First-principles data

ordered Sc2Sn0.5Ge0.5O2 (space group Cmmm) by MACE-MPA-0 (machine-learned potential) → K0 62 GPa
MgYCo4 (space group F-43m) by SevenNet-l3i5 (machine-learned potential) → K0 107 GPa
Hf4Ni7PdSn4 (space group P-43m) by PET-OMat-S (machine-learned potential) → K0 149 GPa
V11Co (space group Immm) by PET-OMat-S (machine-learned potential) → K0 180 GPa
Sb4ScBi3Se6Te6 (space group Pm) by PET-OMAD-S+D3(BJ) (machine-learned potential) → K0 46 GPa
CaAlSi (space group I41md) by r2SCAN → K0 65 GPa
MnB3 (space group C2/m) by MACE-MPA-0 (machine-learned potential) → K0 262 GPa
DyY2PdIn5 (space group Amm2) by MACE-MPA-0 (machine-learned potential) → K0 61 GPa